Computed values

DFT (PBE) gives the (111) facet of body-centered cubic molybdenum (7.3 Å slab) an electronic DOS in a window of about ±0.2 eV centered on the Fermi energy of 0.978 states/eV per atom.